triclinic lanthanum iridium oxide LaIrO5 (No. 2) by DFT-r2SCAN → Vzz(La) 5.72 ×10²¹ V/m², asymmetry parameter of the electric field gradient at La 0.03, absolute value of the nuclear quadrupole coupling constant of lanthanum 28.5 MHz, highest La NQR frequency 6.10 MHz
tetragonal lanthanum silver oxide La2AgO4 (No. 139) by DFT-r2SCAN → reflectance trough wavelength 610 nm, R at the reflectance dip 7 %
rhombohedral BaYMg17 intermetallic (No. 160) by DFT-r2SCAN → atomic volume 25.2 Å^3/atom
tetragonal LaAu3Ga4 intermetallic (No. 123) by DFT-r2SCAN → abs. cross section per particle volume (small sphere in water, 400–700 nm) 16 μm²/μm³, abs. cross section per particle volume (small sphere in water, 700–1350 nm) 5.2 μm²/μm³
monoclinic silver chromium hafnium sulfide AgCrHfS4 (No. 8) by DFT-r2SCAN → mean atoms-in-molecules (AIM) charge on Ag 0.54 e, mean atoms-in-molecules (AIM) charge on Cr 1.40 e, mean atoms-in-molecules (AIM) charge on Hf 2.24 e, mean atoms-in-molecules (AIM) charge on S -1.04 e
monoclinic lanthanum molybdenum oxide LaMo2O6 (No. 4) by r2SCAN+U → E_form -2.53 eV per atom
cubic manganese cobalt rhodium silicide MnCoRhSi (No. 216) by DFT-r2SCAN → atomic volume 12.2 Å^3/atom
Rb2Cd(SeO3)2 (R-3m) by DFT-r2SCAN → Vzz(Se) -33.6 ×10²¹ V/m², asymmetry parameter of the electric field gradient at Se 0.00, Vzz(O) 13.3 ×10²¹ V/m², asymmetry parameter of the electric field gradient at O 0.16, absolute value of the nuclear quadrupole coupling constant of oxygen 8.22 MHz, highest O NQR frequency 2.45 MHz